First-principles data

Within r²SCAN, SnHf3Sr4O12 (0 0 1) in P-1 (outermost layer Sr2O2, subsurface 2 O and HfSn and, on the other side, outermost layer 2 O, subsurface 2 Hf) is found to have a mean specific surface energy of 1.31 J/m², an occupied surface-state level above the bulk VBM of 1.00 eV and an average of the principal surface stresses (mean of both faces, tension positive) of 1.0 N/m.

A random substitutional alloy of InxCa1−xTe (x = 0.733) in Fm-3m was studied in r2SCAN+rVV10, where its mixing energy equals 52.3 meV per atom, its interaction parameter of mixing Ω_mix equals 0.535 eV per shared site, its mass per unit volume equals 6.05 g/cc and its volume expansion relative to Vegard's rule equals 1.0 %.